{"formula": "cesium potassium chromium chloride (Cs2KCr2Cl7)", "sg": "I4/mmm", "xc": "HSE06 hybrid DFT", "max abs(m) in Cr atomic spheres [Bohr magnetons]": 3.50}
{"formula": "strontium gold silicide (SrAuSi)", "sg": "P-6m2", "xc": "r2SCAN meta-GGA", "nearest-neighbour Au–Si distance [Å]": 2.47, "nearest-neighbour Sr–Si distance [Å]": 3.39}
{"formula": "AgNb4P2S20", "sg": "C2/c", "xc": "r2SCAN+rVV10", "Ag 4d electron count per atom (filled states)": 9.8, "normalized first moment of the occupied Ag 4d projected density of states about EF [eV]": -3.48, "Nb 4d electron count per atom (filled states)": 4.0, "P 3p electron count per atom (filled states)": 2.8, "S 3p electron count per atom (filled states)": 4.3, "normalized first moment of the occupied S 3p projected density of states about EF [eV]": -3.76}
{"formula": "Mg4PtAg", "sg": "C2/m", "xc": "r2SCAN meta-GGA", "spectral width of the indefinite-permittivity range [eV]": 0.00, "mean imaginary dielectric constant ε₂ due to interband transitions at wavelengths of 800 to 2500 nm": 34}
{"formula": "Sc5ZnAl4 intermetallic", "sg": "P4/mmm", "xc": "r2SCAN meta-GGA", "remark": "metallic, and in good metals electrons carry most of the heat", "Pugh's ratio B/G": 1.69, "longitudinal sound velocity vL [km s⁻¹]": 6.51, "transverse elastic wave velocity vt [km s⁻¹]": 3.74, "mean sound velocity vm [km s⁻¹]": 4.15, "θD [K]": 463, "minimum lattice thermal conductivity κ_min [W/(m·K)]": 1.1}
{"formula": "GeVTe6", "sg": "C2/m", "xc": "r2SCAN+rVV10 shifted to the HSE06 gap", "calculated blueshift of the absorption onset from the bandgap [eV]": 0.43, "threshold energy for direct absorption of 10 per micrometer [eV]": 0.95, "linear absorption coefficient (direct transitions, 589 nm) [per μm]": 49, "limiting efficiency of a 0.5-micrometre-thick solar cell based on the direct absorption spectrum [%]": 7.2}
{"formula": "NaSn2IBr4", "sg": "C2/m", "xc": "r2SCAN+rVV10", "electron effective mass mn* (density of states) [m0]": 0.89, "conduction-band effective DOS at 300 K [cm^-3]": 2.1e+19, "E_CB2 − E_CB1 [eV]": 0.32, "effective mass of a hole (m*h) [m0]": 0.82, "DOS effective mass m*_DOS (holes) [m0]": 0.88, "effective density of states for holes at T = 300 K [cm^-3]": 2.1e+19}
{"formula": "iron germanide (Fe5Ge3)", "sg": "Cmcm", "xc": "r2SCAN meta-GGA", "nearest-neighbour Fe–Ge distance [Å]": 2.38, "nearest-neighbour spacing d(Fe–Fe) [Å]": 2.40}
{"formula": "Pu2HCl3", "sg": "C2/m", "xc": "r2SCAN+U", "Pu 6d electron count per atom (filled states)": 1.4, "normalized first moment of the occupied Pu 6d projected density of states about EF [eV]": -4.58, "Pu 5f electron count per atom (filled states)": 5.6, "normalized first moment of the occupied Pu 5f projected density of states about EF [eV]": -1.30, "H 1s electron count per atom (filled states)": 1.1, "normalized first moment of the occupied H 1s projected density of states about EF [eV]": -4.84}
{"formula": "CsNaMoO4·2H2O", "sg": "P2_12_12_1", "xc": "r2SCAN meta-GGA", "Cs 5p electron count per atom (filled states)": 6.0, "occupied Cs 5p band centre relative to the VBM [eV]": -5.52, "Mo 4d electron count per atom (filled states)": 3.5, "occupied Mo 4d band centre relative to the VBM [eV]": -2.83, "O 2p electron count per atom (filled states)": 4.9, "occupied O 2p band centre relative to the VBM [eV]": -1.65}
{"formula": "NASICON-type PbTi4(PO4)6", "xc": "r2SCAN meta-GGA", "P 3p electron count per atom (filled states)": 1.0, "occupied P 3p band centre relative to the VBM [eV]": -5.07, "O 2p electron count per atom (filled states)": 5.0, "occupied O 2p band centre relative to the VBM [eV]": -2.77}
{"formula": "marcasite-type ruthenium diantimonide", "sg": "Pnnm", "xc": "r2SCAN meta-GGA", "hole effective mass along b [m0]": 0.36, "hole effective mass along the a axis [m0]": 0.39, "c-axis hole mass mh,c [m0]": 0.67}
{"formula": "yttrium aluminum germanide (Y2AlGe2)", "sg": "P4/mbm", "xc": "r2SCAN meta-GGA", "elastic stiffness constant C11 [GPa]": 119, "elastic stiffness constant C12 [GPa]": 51.3, "elastic stiffness constant C13 [GPa]": 61.5, "elastic stiffness constant C33 [GPa]": 157, "elastic stiffness constant C44 [GPa]": 82.4, "elastic stiffness constant C66 [GPa]": 37.3}
{"formula": "LaPdPt2 intermetallic", "sg": "R-3m", "xc": "r2SCAN meta-GGA", "PDOS(EF) of lanthanum 5d orbitals per eV per atom of La": 0.56, "PDOS(EF) of lanthanum 4f orbitals per eV per atom of La": 0.059, "PDOS(EF) of palladium 4d orbitals per eV per atom of Pd": 0.37, "PDOS(EF) of platinum 5d orbitals per eV per atom of Pt": 0.50}
{"formula": "C21H15BrN2S", "sg": "P-1", "xc": "r2SCAN+rVV10 shifted to the HSE06 gap", "refractive index at 589 nm in a direction 20° from the a axis": 1.77, "principal refractive index at 589 nm (23° from b)": 1.99, "n(589 nm) at 27° from c": 2.45}
{"formula": "copper iron chloride (Cu2FeCl6)", "sg": "Ima2", "xc": "r2SCAN+U+rVV10", "nearest-neighbour Cu–Cl distance [Å]": 2.17, "nearest-neighbour Fe–Cl distance [Å]": 2.22}
{"formula": "HoNi5Ge3", "sg": "Pnma", "xc": "r2SCAN meta-GGA", "average atomic basin volume of holmium from Bader analysis [Å^3]": 15.0, "average atomic basin volume of nickel from Bader analysis [Å^3]": 12.4, "average atomic basin volume of germanium from Bader analysis [Å^3]": 15.0}
{"formula": "zirconium manganese aluminum germanide (Zr3MnAl3Ge2)", "sg": "P-62m", "xc": "r2SCAN meta-GGA", "average partial charge on zirconium by Bader partitioning [e]": 1.34, "average partial charge on manganese by Bader partitioning [e]": -2.81, "average partial charge on aluminum by Bader partitioning [e]": 1.11, "average partial charge on germanium by Bader partitioning [e]": -2.26}
{"formula": "La6IrAu2", "sg": "P21/c", "xc": "r2SCAN meta-GGA", "nearest-neighbour La–Ir distance [Å]": 2.80, "nearest-neighbour La–Au distance [Å]": 3.08}
{"formula": "NaLaTe2O8", "sg": "I-4", "xc": "HSE06 hybrid DFT", "calculated band gap Eg [eV]": 4.32}
{"formula": "strontium osmium oxide (SrOsO4)", "sg": "Pbcm", "xc": "r2SCAN meta-GGA", "average partial charge on strontium by Bader partitioning [e]": 1.66, "average partial charge on osmium by Bader partitioning [e]": 2.55, "average partial charge on oxygen by Bader partitioning [e]": -1.05}
{"formula": "rubidium dysprosium holmium selenide (Rb4DyHo3Se8)", "sg": "R-3m", "xc": "r2SCAN+rVV10 shifted to the HSE06 gap", "remark": "4f levels left out", "calculated blueshift of the absorption onset from the bandgap [eV]": 0.78, "threshold energy for direct absorption of 10 per micrometer [eV]": 3.56, "linear absorption coefficient (direct transitions, 589 nm) [per μm]": 0.00, "limiting efficiency of a 0.5-micrometre-thick solar cell based on the direct absorption spectrum [%]": 1.0}
{"formula": "lithium ruthenium oxide (Li2RuO4)", "sg": "P4_122", "xc": "r2SCAN meta-GGA", "formation energy per atom [eV/atom]": -1.52}
{"formula": "Li2TlMnCl6", "sg": "P-1", "xc": "r2SCAN+U+rVV10", "Li-site Vzz [×10²¹ V/m²]": 0.069, "EFG asymmetry parameter η at the Li site": 0.25, "size of the Li NMR quadrupolar coupling CQ [MHz]": 0.067, "Li NQR frequency ν_NQR (highest line) [MHz]": 0.034, "Tl-site Vzz [×10²¹ V/m²]": -11.1, "EFG asymmetry parameter η at the Tl site": 0.27}